Calculated properties

Crystal; Space group; System; Functional; Remark; Result
InGaZnO4 (amorphous, low density, 5.24 g/cm³); -; "O atom (neighbours Ga at 1.92 Å (which has 3 O), Zn at 1.93 Å (3 O), Zn at 1.94 Å (4 O), Zn at 2.08 Å (4 O); 2.83 Å from the defect) at an O vacancy (charge 0; the missing O was bonded to 2 Ga and 1 Zn; nearest metals Ga at 1.5 Å, Ga at 1.6 Å, Zn at 1.9 Å, Zn at 3.1 Å and Ga at 3.7 Å), broadening of 1 eV, energy axis shifted so the ZnO peak matches experiment"; r2SCAN with a full core hole; "not checked against measurements; a learned potential made the glass"; "cross section at the 1st of 4 maxima in the O K-edge NEXAFS spectrum 1.18 Mb; oxygen K-edge photoabsorption cross section at peak 2 of 4 0.84 Mb; peak absorption cross section σ_peak at the oxygen K edge (3rd peak out of 4) 0.62 Mb; cross section at the 4th of 4 maxima in the O K-edge XANES 0.47 Mb"
In-doped zinc-blende Zn0.67Mg0.33O (12.5% of cation sites) with 6.25% compensating cation vacancies; -; fully relaxed, single Zn23Mg16In6O48 SQS; HSE06 on r2SCAN+rVV10 geometries; this method missed its lab check; theoretical band gap (counting any defect levels) 2.45 eV
second transition state in the aqueous cleavage of the Si-O bond of Si(OH)3-OB(OH)2 (a cluster model of borosilicate glass) by H3PO4 with H3O⁺; -; "3 further explicit waters, etchant at 1 mol/L, its parts already together, associative path; at this point: H transfer"; B3LYP-D4/C-PCM; -; "Si-O bond distance (bond to the leaving group) 1.836 Å; imaginary frequency (absolute value) 440 1/cm"
cubic cobalt disilicide (CoSi2); No. 225; fluorine interstitial migration; PBEsol + harmonic transition-state theory on rescaled r2SCAN geometries and vibrations; "not checked against measurements; reaching this path from the most stable site may cost more"; "log10 of the diffusion coefficient in m²/s at 100 °C -26.8; log10 of the diffusion coefficient in m²/s at 400 °C -18.2; log10 of the diffusion coefficient in m²/s at 800 °C -14.2; activation energy for diffusion from the Arrhenius slope at 400 °C 1.43 eV; common logarithm of the diffusion frequency factor D₀ in m²/s at 400 °C -7.4"